DFT results

B3N2P [Imm2, no. 44] (+1.5% shear, axes [001] and [100]) was studied in MACE-MPA-0 (machine-learned potential), where its lowest q = 0 optical phonon frequency ν_opt (minus sign if imaginary) equals 274.8 cm-1.